* PbCl4 [C2/c], at 1.5 GPa: MACE-MPA-0+D3(BJ) (machine-learned potential) lowest optical phonon at the zone centre (negative if imaginary) 45.44 cm⁻¹
* Pb$_{3}$SnS$_{4}$ [C2/m, No. 12]: PBEsol lowest optical phonon at the zone centre (negative if imaginary) 49.05 cm⁻¹
* InAu$_{2}$Sb [R-3m, No. 166], +2.4% uniaxial strain along [1-100]: PBEsol lowest optical phonon at the zone centre (negative if imaginary) 73.87 cm⁻¹
* ordered Ga$_{0.2}$Al$_{0.8}$N [Imm2, No. 44]: r2SCAN lowest optical phonon at the zone centre (negative if imaginary) 162.3 cm⁻¹, mean electronic relative permittivity 4.464, long-wavelength refractive index (mean over directions) 2.113
* ordered Hf$_{0.5}$Zr$_{1.5}$Pt [P4mm, No. 99]: r2SCAN lowest optical phonon at the zone centre (negative if imaginary) 69.11 cm⁻¹
* Ba2LaBiO6 [Fm-3m]: r2SCAN lowest optical phonon at the zone centre (negative if imaginary) -141.6 cm⁻¹
* Sn$_{5}$S$_{2}$Se$_{2}$Te [R3m, No. 160], +2.4% biaxial strain in the (10-10) plane, other dimensions held: r2SCAN (remark: doubtful: the cells may differ in a second way, such as a distortion that only some of them made, so their differences needn't come from the stated change) lowest optical phonon at the zone centre (negative if imaginary) 24.56 cm⁻¹
* InPd [P6$_{3}$/mmc, No. 194]: MACE-MPA-0 (machine-learned potential) lowest optical phonon at the zone centre (negative if imaginary) 105.1 cm⁻¹